Calculated properties

At the HSE06 without dispersion (on r2SCAN+rVV10's structures) level, CdI2-type PdTe$_2$ (scheme: MBD-FI, parts: layers) shows an exfoliation energy (HSE06, no vdW correction) of 17.1 meV Å⁻².
At the DFT (PBEsol) level, Sc$_2$Hg$_4$Zn (P4/mmm, tetragonal) shows a calculated E$_g$ of 0.00 eV.
According to DFT (r2SCAN), a (001)-oriented Fe$_3$Pt$_5$Si surface (P4/mmm, tetragonal) has a surface energy of 1.63 J/m^2.
According to DFT (r2SCAN), a (10$\bar{1}$2) slab of N-apatite (Gd$_5$Si$_3$O$_{12}$N) has a surface energy of 1.27 J/m^2.
According to r2SCAN+rVV10, InMo$_3$Te$_3$ (P6$_3$/m, hexagonal) has a net magnetic moment μ of 0.00 μB/atom.
Experiment gives TaC (phase not stated) a mean surface energy of 1.29 J/m² (1373 K). According to DFT (r2SCAN), a (10$\bar{1}$1)-oriented TaC surface (P6$_3$/mmc, hexagonal) has a surface energy of 2.61 J/m^2.
At the DFT (r2SCAN) level, a (010)-oriented Sc$_2$Se$_2$S surface (C2/m, monoclinic) shows an ionisation energy of 5.59 eV.
According to r2SCAN+rVV10, Ac$_4$PoTe$_5$ (Pmc2$_1$, orthorhombic) has a ΔH$_f$ of -1.86 eV/atom.
According to DFT (r2SCAN), a (11$\bar{1}$)-oriented AgNbO$_4$ surface (P$\bar{1}$, triclinic) has an energy of adsorption E$_{ad}$ of H bound to an anion of -1.99 eV.
According to DD-RSH-CAM, monoclinic Li$_3$BN$_2$ has a calculated E$_g$^dir − E$_g$ (DD-RSH-CAM) of 0.19 eV.
At the DFT (r2SCAN) level, a (100)-oriented Hf$_8$N surface (Pnnm, orthorhombic) shows an E$_{vac}$ − E$_F$ of 4.44 eV.
At the r2SCAN, from the elastic constants level, half-Heusler NbCoGe shows a compressional wave speed in the polycrystal of 6.46 km s⁻¹, a transverse elastic wave velocity v$_t$ of the polycrystalline material of 3.65 km s⁻¹ and a Debye temperature θ$_D$ calculated from elastic constants of 488 K.